r2SCAN predicts that WFe2Zn (space group Fm-3m) has an unscreened Drude plasma energy of 3.39 eV, an energy of the lowest-lying plasmon of 16.68 eV, a fraction of incident sunlight absorbed by an opaque specimen of 42 %, a visible light transmission (VLT) through a 10 nm film of 20 % and an average interband contribution to Im(ε) in the 800–2500 nm range of 38.